compound	symmetry	functional	single-crystal elastic constant C33 [GPa]	single-crystal elastic constant C44 [GPa]	ν_VRH	polycrystalline P-wave velocity [km/s]	polycrystalline transverse sound velocity [km/s]	Debye temperature ΘD from the average sound velocity [K]
TiIr₂Al₅	I4/mmm	DFT-PBEsol	218.8	96.25	0.238	5.859	3.436	461.9